Calculated properties

formula; symmetry; system; functional; remark; result
monoclinic Ge7S2SeTe4; Cm; substitutional bismuth impurity at the tellurium site (Bi_Te) (site 4 of 4), on 1 of 12 sublattice sites; DFT (PBEsol); -; mean distance from the doped site to its 6 nearest neighbours 2.934 Å
tetragonal Zn4AuCa5; P4/mmm; neutral zinc-site vacancy (V_Zn) (site 1 of 2), 40 atoms/cell; r2SCAN meta-GGA; -; density of states within about 0.4 eV of the Fermi level 0.641 states/eV per atom
monoclinic IrFe2; C2/m; (110) face, 10.5 Å thick film; HISS; -; net moment 2.5 μB/atom
orthorhombic cesium calcium bromide (CsCaBr3); Cmcm; (100) face, 6.4 Å thick film; HSE06 hybrid DFT; -; "mean distance to the nearest neighbour 2.986 Å; distance between the film's outermost nuclei 6.822 Å; shortest distance between two atoms 2.763 Å"
Ca2H3Br; P-3m1; (11-20) surface, 11.6 Å film; HISS; doubtful: it includes the strain energy of another functional's geometry; surface energy 0.5 J/m2
orthorhombic Zn2Al13Ga9Sr6; C222; distant pair; HSE06 hybrid DFT; doubtful: it includes the strain energy of another functional's geometry; interaction energy of the pair (negative for attraction) 0.075 eV
CdI2-type palladium ditelluride; -; substitutional selenium impurity at the tellurium site (Se_Te), on 1 of 36 sublattice sites; optB88-vdW; doubtful: it includes the strain energy of another functional's geometry; substitution energy 0.0 eV
cubic CoCr4InSe8; F-43m; neutral cobalt-on-chromium antisite (Co_Cr), 28 atoms/cell; N12; -; "density of states within about 0.4 eV of the Fermi level 0.464 states/eV per atom; spin polarisation near the Fermi level 54.66 %; net spin moment of the cell 16.6 μB; largest spin moment on one atom 2.811 μB"
BiSbSeTe2; Cm; sheet, 1 layer; HSE06+D3(BJ); -; "theoretical smallest direct gap 1.273 eV; hole mass (harmonic mean over directions) 0.283 m_e"
monoclinic Pd8Pt2Rh; C2/m; (001) face, 17.7 Å thick film; DFT (PBEsol); -; work function 5.0 eV
MoW3Sb6; Cm; -; DFT (PBEsol); -; volume 21 Å³/atom
monoclinic InNiCoSb; P21; (100) face, 14.6 Å thick film; r2SCAN meta-GGA; -; density of states within about 0.2 eV of the Fermi level 0.624 states/eV per atom